Formula	Symmetry	System	Functional	Result
F6 Na2 Rh1	#162	(0001) surface plane	DFT (r2SCAN)	γ_surf 0.36 J/m²
Ag1 Ba1 Na1 O4 Si1	#112	-	hybrid DFT (HSE06)	theoretical electronic band gap 3.14 eV